Simulation summary

Rb4Ge12Si11 [Pm-3n] by r²SCAN+rVV10 → compression modulus 56 GPa
WTaY5O12 [P-1], (01-1) surface by r2SCAN meta-GGA → surface formation energy 1.05 J/m²
CoBi3 [P21/c] by r2SCAN meta-GGA → calculated density 10.19 g/cm³, decomposition energy ΔEd (compound minus competing phases) 146 meV/atom, cohesive energy of the solid 2.75 eV atom⁻¹, density of states at the Fermi level 0.41 per eV per atom
PrSmAl2O6 [R32], (10-14) surface by r2SCAN meta-GGA (remark: 4f levels left out) → IP 6.64 eV
VNiCuO4 [Imma] by HSE06 hybrid DFT → calculated Eg 1.69 eV
Fe2Ga5N7 [Imm2] by r2SCAN meta-GGA → calculated density 5.80 g/cm³, decomposition energy ΔEd (compound minus competing phases) 63 meV/atom, cohesive energy of the solid 4.52 eV atom⁻¹
barium stannate [R-3] by r2SCAN meta-GGA → calculated density 6.23 g/cm³, decomposition energy ΔEd (compound minus competing phases) 111 meV/atom, cohesive energy of the solid 5.09 eV atom⁻¹ [experiment: BaSnO3 (perovskite type, Pm-3m): density = 7.232 g/cm³ (X-ray cell volume)]
TlInB2O6 [R-3] by r2SCAN meta-GGA → volume 11.0 Å^3/atom